Within r2SCAN+U+rVV10, K2CaMnI6 [R-3] is found to have a formation energy of -1.4 eV per atom.

Within r²SCAN, La8Pd5Pt [I-4] is found to have a density of states at the Fermi level of 1.04 per eV per atom.